- β-Si3N4 (space group P63/m), Ag at an interstitial site (Ag_i), charge -2, spin 1/2, about Cs symmetry, nucleus: Si with 4 N at 1.69 to 1.75 Å, 3.2 Å from the atom with the most spin, mean of 2 alike: DD-PBE0 on HSE06 geometries (remark: this charge is never the stable one; the isotropic part lacks core polarization) isotropic ²⁹Si hyperfine coupling a -33.3 MHz, axial ²⁹Si hyperfine coupling b (A∥ = a + 2b) -1.97 MHz
- sinoite (Si2N2O), complex formed by F replacing O and F replacing O (F_O–F_O), charge -1, spin 1/2, about Cs symmetry, nucleus: Si with 3 N at 1.74 to 1.77 Å, 2.94 Å from the atom with the most spin, mean of 2 alike: r2SCAN on HSE06 geometries (remark: this charge is never the stable one; the isotropic part lacks core polarization) isotropic ²⁹Si hyperfine coupling a -13.9 MHz, axial ²⁹Si hyperfine coupling b (A∥ = a + 2b) -1.04 MHz
- 3C-SiC (space group F-43m), Ag replacing Si (Ag_Si), 3C polytype, charge 0, spin 3/2, about Td symmetry, nucleus: Si with 4 C at 1.88 to 1.89 Å, 6.18 Å from the atom with the most spin, mean of 12 alike: PBEsol on HSE06 geometries (remark: the isotropic part lacks core polarization) isotropic ²⁹Si hyperfine coupling a -0.62 MHz, axial ²⁹Si hyperfine coupling b (A∥ = a + 2b) -0.39 MHz
- diamond cubic Si, Bi at a substitutional site (Bi_Si), charge 0, spin 1/2, about Td symmetry, nucleus: Si with 4 Si at 2.36 Å, 6.67 Å from the atom with the most spin, mean of 4 alike: PBEsol on HSE06 geometries (remark: the cell is far too small for this state; the isotropic part lacks core polarization) isotropic ²⁹Si hyperfine coupling a -5.64 MHz, axial ²⁹Si hyperfine coupling b (A∥ = a + 2b) -0.12 MHz
- α-quartz SiO2 (space group P3221), C on O's site next to interstitial Li, charge 0, spin 1/2, about C1 symmetry, nucleus: Si with 3 O at 1.60 to 1.66 Å and 1 C at 1.86 Å, part of the defect, 1.86 Å from the atom with the most spin: DD-PBE0 on HSE06 geometries (remark: the isotropic part lacks core polarization) isotropic ²⁹Si hyperfine coupling a 46.0 MHz, axial ²⁹Si hyperfine coupling b (A∥ = a + 2b) -1.30 MHz
- HfSiO4 (space group I41/amd), Mn on Hf's site, charge +2, spin 5/2, about Cs symmetry, nucleus: Si with 4 O at 1.60 to 1.66 Å, 2.64 Å from the atom with the most spin: PBEsol on HSE06 geometries (remark: the isotropic part lacks core polarization) isotropic ²⁹Si hyperfine coupling a -3.65 MHz, axial ²⁹Si hyperfine coupling b (A∥ = a + 2b) -0.66 MHz
- zinc-blende SiGe (space group F-43m), Hg on Si's site, an ordered alloy, charge +1, spin 3/2, about Td symmetry, nucleus: Si with 4 Ge at 2.40 Å, 7.87 Å from the atom with the most spin, mean of 12 alike: DD-PBE0 on HSE06 geometries (remark: the ground state is unsure; probably depends on the cell's size; sensitive to the k-mesh; the isotropic part lacks core polarization) isotropic ²⁹Si hyperfine coupling a -1.38 MHz, axial ²⁹Si hyperfine coupling b (A∥ = a + 2b) -0.83 MHz